Simulation summary

Q: What does PET-OMat-S (machine-learned potential) give for MoSn3S8 in R-3m (remark: not the ground state)?
A: The shear modulus (Hill average) is 22.18 GPa, the Young's modulus (Hill average) is 54.33 GPa, the elastic constant C11 is 58.37 GPa, the elastic constant C12 is 17.57 GPa, the elastic constant C13 is 15.96 GPa and the elastic constant C33 is 83.56 GPa.